[PBEsol] Ta2PtAl3 (P63/mmc): DOS within ~0.4 eV of EF = 0.381 states/eV per atom, arithmetic mean of the Voigt and Reuss shear moduli = 114.9 GPa, aggregate Young's modulus Y (VRH) = 287.0 GPa, elastic constant C11 = 333.9 GPa, elastic constant C12 = 96.94 GPa, elastic constant C13 = 122.2 GPa